Calculated properties

r2SCAN+rVV10 gives initially bare W(110), after adsorbing 1.2 S per nm² (0.85 nm² cell) a number of broken back bonds in the cell of 0.
r2SCAN+rVV10 predicts that Ru(10-10) slab, initially bare, with F surface coverage of 6.5 atoms per square nanometre (periodic surface cell, 0.92 nm² in area) (remark: its electronic state is in doubt; r2SCAN+rVV10's magnetism here may be an artefact) has a number of broken back bonds in the cell of 0.
r2SCAN+rVV10 predicts that 3.3 Cl atoms nm⁻² on initially bare Si0.5Ge0.5(100) with p(2×2) buckled dimers (periodic surface cell, 1.23 nm² in area) (remark: one random arrangement of the alloy) has a number of broken back bonds in the cell of 0.
r2SCAN+rVV10 gives a rearranged form of bare C54-TiSi2(001), after adsorbing 11.5 I per nm² (periodic surface cell, 1.57 nm² in area) (remark: a rebuilt layer, which a real surface needn't reach) a number of broken back bonds in the cell of 29.
r2SCAN+rVV10 gives Si(100)-(2×1), with one H on each dimer atom, after adsorbing 5.1 HF per nm² (1.18 nm² cell) (remark: a rebuilt layer, which a real surface needn't reach) a number of broken back bonds in the cell of 7.
r2SCAN+rVV10 predicts that initially bare Ge(100), with buckled dimers (p(2×2)), after adsorbing 7.8 Cl per nm² (1.28 nm² cell) (remark: a rebuilt layer, which a real surface needn't reach) has a number of broken back bonds in the cell of 3.
r2SCAN+rVV10 gives fluorinated anatase TiO2(101), with 5.2 terminal F and 5.2 bridging F per nm², after adsorbing 6.9 HF per nm² (1.16 nm² cell) (remark: a rebuilt layer, which a real surface needn't reach) a number of broken back bonds in the cell of 10.
r2SCAN+rVV10 predicts that GaN(10-10), with one NH2 on each top Ga and one H on each top N, after replacing 2.0 NH2 per nm² by Cl (0.99 nm² cell) has a number of broken back bonds in the cell of 0.
r2SCAN+rVV10 predicts that hydroxylated α-Al2O3(1-102), with 4.1 terminal OH and 4.1 bridging OH per nm², after replacing 5.8 OH per nm² by F (periodic surface cell, 1.22 nm² in area) (remark: a rebuilt layer, which a real surface needn't reach; the starting surface has a lower form) has a number of broken back bonds in the cell of 5.
r2SCAN+rVV10 predicts that α-quartz SiO2(10-10) with 7.6 vicinal silanols per nm², after replacing 2.3 OH per nm² by Cl (periodic surface cell, 1.31 nm² in area) has a number of broken back bonds in the cell of 0.